{"compound": "monoclinic KLiMgO2", "space_group": "C2/m", "system": "neutral Li_K, 30-atom cell, from the pure elements", "method": "PBEsol+D3(BJ)", "remark": "doubtful: it includes the strain energy of another functional's geometry", "energy of formation [eV]": 0.50}
{"compound": "rhombohedral MgLa2HfO6", "space_group": "R-3", "system": "(11-20)-oriented surface, 5.7 Å film", "method": "HSE06 hybrid DFT", "E_vac − E_CBM [eV]": 1.53}
{"compound": "trigonal discandium carbide", "space_group": "P-3m1", "system": "vanadium at the scandium position, 1 in 18", "method": "rev-vdW-DF2", "remark": "doubtful: it includes the strain energy of another functional's geometry", "substitutional energy [eV]": 0.67}
{"compound": "SrNiTeO6", "space_group": "P312", "system": "(11-20) surface, 10.0 Å film", "method": "PBEsol+U", "remark": "doubtful: it includes the strain energy of another functional's geometry", "surface formation energy [J/m²]": 1.36}
{"compound": "tetragonal La2Rh4ZnGe3", "space_group": "P-4m2", "system": "neutral V_La, 30-atom cell", "method": "HSE06 hybrid DFT", "electronic DOS in a window of about ±0.4 eV centered on the Fermi energy [states/eV per atom]": 0.429}
{"compound": "BaAuGa2", "system": "(11-20) film, about 9 Å thick (on the ordered crystal's own axes), with In for the outermost Ga", "method": "SCAN+rVV10", "E_vac − EF [eV]": 3.64}
{"compound": "alpha-lead(II) oxide", "space_group": "P4/nmm", "system": "In_Pb, 1 in 16", "method": "r2SCAN+rVV10", "lattice parameter along the a axis [Å]": 3.989, "lattice parameter c [Å]": 4.954, "average of the 4 shortest interatomic distances from the doping site [Å]": 2.188, "relative change in mean atomic volume [%]": -0.885}
{"compound": "rhombohedral CaPdAgZn", "space_group": "R3m", "system": "(11-20)-oriented surface, 4.4 Å film", "method": "PET-OMAD-S (machine-learned potential)", "surface formation energy [J/m²]": 0.96}
{"compound": "HfTiTe4", "space_group": "Imma", "system": "(110) surface, 11.0 Å film", "method": "r2SCAN meta-GGA", "ionisation energy [eV]": 5.22}
{"compound": "orthorhombic BaPb4S5", "space_group": "Immm", "method": "HSE06 hybrid DFT", "theoretical Eg [eV]": 1.62}
{"compound": "monoclinic PtIn5", "space_group": "C2/m", "system": "Sn_In (site 3 of 4), 1 in 20", "method": "vdW-DF-C09", "electronic DOS in a window of about ±0.4 eV centered on the Fermi energy [states/eV per atom]": 0.285}
{"compound": "orthorhombic BaLaCuS2Se", "space_group": "Cmcm", "system": "neutral Cu_S, 36-atom cell, from the pure elements", "method": "r2SCAN meta-GGA", "energy of formation [eV]": 5.41}